2H-WS2 in P6_3/mmc, hexagonal, Bi atom occupying a S lattice site; DD-RSH-CAM; nearest-neighbor Bi-W distance (charge state 0): 2.83 angstrom; off-center displacement of Bi (charge state 0): 0.52 angstrom; nearest-neighbor Bi-W distance (charge state -1): 2.79 angstrom; off-center displacement of Bi (charge state -1): 0.44 angstrom